Simulation summary

According to GGA-PBEsol, the band of the O-H stretch of hydrogen-bonded OH bonded to Si (the higher in wavenumber of 2 such; one mode per cell) at the reacting site before the step O-SiHCl2* + H2O → O-SiHCl(OH)* + HCl (earlier: SiHCl3 binds at O-H and loses Cl as HCl) on amorphous SiO₂ with 4.1 OH/nm² (A_cell = 1.5 nm²) (remark: one small patch, and a learned potential made the glass) has an average interatomic distance in the bonds that stretch of 0.995 angstrom.
According to r2SCAN+rVV10, the band of the symmetric Si-H stretch of SiH2 bonded to two Si (one mode per cell) at the reacting site after the step Si2H6(g) → Si2H5* + H* (at the two atoms of one dimer (bare Si and bare Si)) on (2×1) Si(001) with H termination everywhere else (A_cell = 2.4 nm²) (remark: the product may have lower forms) has an average interatomic distance in the bonds that stretch of 1.491 angstrom and a Cartesian harmonic force constant k coupling the two atoms along their bond of 16.1 eV/Å².